Computed values

Task: estimate the r²SCAN result for Ca3NiGa3Ge2 (P-62m).
Answer: principal EFG component Vzz at the Ca site -1.08 ×10²¹ V/m², calcium electric field gradient (EFG) asymmetry parameter 0.47, unsigned quadrupole coupling constant (QCC) of Ca 1.07 MHz, highest nuclear quadrupole resonance frequency of calcium 0.223 MHz, principal EFG component Vzz at the Ni site 3.63 ×10²¹ V/m² and nickel electric field gradient (EFG) asymmetry parameter 0.00

Q: What does r2SCAN+rVV10 give for SrP (P-62m)?
A: The energy above the hull (EAH) is 0.0 meV atom⁻¹, the atomisation energy per atom is 4.00 eV per atom and the theoretical density is 3.50 g/cc.